BaCu2GeS4 in P3121, at 3 GPa; r2SCAN+D3(BJ)-ATM; static εr: 9.8
Sr2AlAsO6 in Fm-3m, -1% [111] uniaxial strain; r2SCAN; static εr: 16.6
In3Al2P4N in Imm2; PBEsol (remark: doubtful); static εr: 14.3
KZn2AlO4 in I-42m; PBEsol; static εr: 8.3